Calculated properties

RPBE run on gallium(III) nitride (space group P63mc), ordered substitutional alloy with Al occupying 1/6 of the Ga sites, wurtzite structure, neutral Ga5AlN6 cell of symmetry P31m, in tension along [0001], other stresses relaxed finished: true tensile stress (at 13.8% tensile strain) = 27.3 GPa, true tensile stress (at 15% tensile strain) = 25.4 GPa
RPBE run on tungsten (space group Im-3m), under a constant hydrostatic pressure of 8 GPa, in tension along [111], other stresses relaxed, stress and strain counted from the hydrostatic state finished: true tensile stress (at 1% tensile strain) = 3.79 GPa, true tensile stress (at 2.5% tensile strain) = 8.84 GPa, true tensile stress (at 5% tensile strain) = 16.0 GPa, true tensile stress (at 7.5% tensile strain) = 22.0 GPa, true tensile stress (at 10% tensile strain) = 26.3 GPa, true tensile stress (at 12.5% tensile strain) = 30.3 GPa
PBEsol run on titanium mononitride (space group Fm-3m), under a constant hydrostatic pressure of 8 GPa, in tension along [100], other stresses relaxed, stress and strain counted from the hydrostatic state finished: true tensile stress (at 1% tensile strain) = 6.57 GPa, true tensile stress (at 2.5% tensile strain) = 15.0 GPa, true tensile stress (at 5% tensile strain) = 25.9 GPa, true tensile stress (at 7.5% tensile strain) = 33.8 GPa
RPBE run on Ir (space group Fm-3m), under a constant hydrostatic pressure of 4 GPa, in tension along [100], other stresses relaxed, stress and strain counted from the hydrostatic state (remark: past the first instability in r2SCAN) finished: true tensile stress (at 12.5% tensile strain) = 41.1 GPa, true tensile stress (at 15% tensile strain) = 44.2 GPa, true tensile stress (at 17.5% tensile strain) = 46.3 GPa, true tensile stress (at 20% tensile strain) = 47.5 GPa, true tensile stress (at 22.5% tensile strain) = 48.0 GPa, true tensile stress (at 25% tensile strain) = 48.2 GPa
RPBE run on Si (space group Fd-3m), in tension along [221], other stresses relaxed finished: true tensile stress (at 15% tensile strain) = 17.3 GPa, true tensile stress (at 17.5% tensile strain) = 18.5 GPa, true tensile stress (at 20% tensile strain) = 19.1 GPa, true tensile stress (at 22.5% tensile strain) = 19.1 GPa, true tensile stress (at 23.8% tensile strain) = 19.1 GPa, true tensile stress (at 25% tensile strain) = 16.8 GPa
RPBE run on titanium aluminide (space group P4/mmm), L10 structure, in tension along [001], other stresses relaxed (remark: past the first instability in r2SCAN) finished: true tensile stress (at 35% tensile strain) = 26.5 GPa, true tensile stress (at 37.5% tensile strain) = 26.5 GPa, true tensile stress (at 40% tensile strain) = 26.3 GPa, true tensile stress (at 42.5% tensile strain) = 25.9 GPa
RPBE run on tantalum metal (space group Im-3m), in tension along [100], other stresses relaxed finished: true tensile stress (at 1% tensile strain) = 1.25 GPa, true tensile stress (at 2.5% tensile strain) = 3.16 GPa, true tensile stress (at 5% tensile strain) = 6.09 GPa, true tensile stress (at 7.5% tensile strain) = 8.23 GPa, true tensile stress (at 10% tensile strain) = 10.1 GPa, true tensile stress (at 12.5% tensile strain) = 11.5 GPa
r2SCAN run on aluminum (space group Fm-3m), under a constant hydrostatic pressure of 4 GPa, in tension along [111], other stresses relaxed, stress and strain counted from the hydrostatic state (remark: past the first instability in r2SCAN) finished: true tensile stress (at 17.5% tensile strain) = 15.0 GPa, true tensile stress (at 20% tensile strain) = 15.6 GPa, true tensile stress (at 22.5% tensile strain) = 16.0 GPa, true tensile stress (at 25% tensile strain) = 16.1 GPa, true tensile stress (at 27.5% tensile strain) = 16.1 GPa, true tensile stress (at 30% tensile strain) = 16.0 GPa
r²SCAN+rVV10 run on carbon (space group P63/mmc), graphitic structure, in tension along [0001], other stresses relaxed finished: true tensile stress (at 1% tensile strain) = 0.39 GPa, true tensile stress (at 2.5% tensile strain) = 0.88 GPa, true tensile stress (at 5% tensile strain) = 1.49 GPa, true tensile stress (at 7.5% tensile strain) = 1.92 GPa, true tensile stress (at 10% tensile strain) = 2.16 GPa, true tensile stress (at 12.5% tensile strain) = 2.28 GPa
PBEsol run on RuSi (space group Pm-3m), in tension along [110], other stresses relaxed finished: true tensile stress (at 1% tensile strain) = 2.42 GPa, true tensile stress (at 2.5% tensile strain) = 6.30 GPa, true tensile stress (at 5% tensile strain) = 12.7 GPa
r2SCAN run on indium(III) phosphide (space group F-43m), under a constant hydrostatic pressure of 8 GPa, in tension along [111], other stresses relaxed, stress and strain counted from the hydrostatic state finished: true tensile stress (at 27.5% tensile strain) = 22.3 GPa, true tensile stress (at 30% tensile strain) = 19.8 GPa
RPBE run on rhodium metal (space group Fm-3m), in tension along [210], other stresses relaxed finished: true tensile stress (at 12.5% tensile strain) = 18.8 GPa
r2SCAN run on tantalum mononitride (space group Fm-3m), in tension along [111], other stresses relaxed (remark: in r2SCAN the structure is unstable, or nearly so, even before it's strained) finished: true tensile stress (at 30% tensile strain) = 70.6 GPa, true tensile stress (at 32.5% tensile strain) = 77.9 GPa, true tensile stress (at 35% tensile strain) = 84.7 GPa, true tensile stress (at 37.5% tensile strain) = 90.7 GPa, true tensile stress (at 40% tensile strain) = 95.7 GPa, true tensile stress (at 42.5% tensile strain) = 99.6 GPa
RPBE run on Al2O3 (space group R-3c), corundum-type structure, in tension along [0001], other stresses relaxed finished: true tensile stress (at 1% tensile strain) = 4.10 GPa, true tensile stress (at 2.5% tensile strain) = 10.0 GPa, true tensile stress (at 5% tensile strain) = 19.6 GPa, true tensile stress (at 7.5% tensile strain) = 28.7 GPa, true tensile stress (at 10% tensile strain) = 37.2 GPa, true tensile stress (at 12.5% tensile strain) = 44.6 GPa
RPBE run on NiAl (space group Pm-3m), under a constant hydrostatic pressure of 4 GPa, in tension along [100], other stresses relaxed, stress and strain counted from the hydrostatic state finished: true tensile stress (at 30% tensile strain) = 18.4 GPa, true tensile stress (at 32.5% tensile strain) = 21.4 GPa, true tensile stress (at 35% tensile strain) = 24.5 GPa, true tensile stress (at 37.5% tensile strain) = 27.4 GPa
RPBE run on copper (space group Fm-3m), under a constant hydrostatic pressure of 4 GPa, in tension along [111], other stresses relaxed, stress and strain counted from the hydrostatic state (remark: past the first instability in r2SCAN) finished: true tensile stress (at 12.5% tensile strain) = 18.1 GPa, true tensile stress (at 15% tensile strain) = 19.9 GPa, true tensile stress (at 17.5% tensile strain) = 21.2 GPa, true tensile stress (at 20% tensile strain) = 22.0 GPa, true tensile stress (at 22.5% tensile strain) = 22.4 GPa, true tensile stress (at 25% tensile strain) = 22.5 GPa